Within r2SCAN meta-GGA, Ag1 Cu4 Ni1 Sn2 [Pm] is found to have a length of lattice vector a of 5.486 angstrom, a cell length b of 4.338 angstrom, a unit-cell edge length c of 5.531 angstrom, a density of 9.347 g/cm3, a mean nearest-neighbour distance of 2.602 angstrom and a β angle of the conventional unit cell of 117.3 degrees.